the aqueous conversion of [Fe(C2H3O2)2(H2O)4] (octahedral, quintet, ligand bound by 2 carboxyl O) to [Fe(C2H3O2)2(H2O)2] (octahedral, quintet, ligand bound by 4 carboxyl O), balanced by liquid water; ligand, in any protonation state: acetate by PBE0-D3(BJ)/SMD//B3LYP-D4 with no outer waters (remark: not checked against measurements) => ΔG° at 25 °C -0.4 kJ/mol
InGaZnO4 quenched into the amorphous state at 3 K ps⁻¹, Zn atom (neighbours O at 1.91, 1.97 and 2.05 Å; H at 1.87 Å; nearest metal Zn at 3.12 Å; 1.87 Å from the defect) at an O vacancy holding one H (charge +1; as H on metal; the missing O was bonded to 2 In and 2 Zn; nearest metals Zn at 1.9 Å, In at 2.0 Å, Zn at 2.3 Å, In at 2.4 Å and Ga at 3.4 Å) by r2SCAN (remark: not checked against measurements; a learned potential made the glass; without the cell's charged background, about 0.2 eV higher per unit of positive charge; with the core hole its sign may differ) => Zn 1s binding energy shift in the initial-state approximation, relative to the Zn mean in the pristine film 0.57 eV, Zn 1s binding energy shift in the initial-state approximation, relative to the same atom without the defect 0.62 eV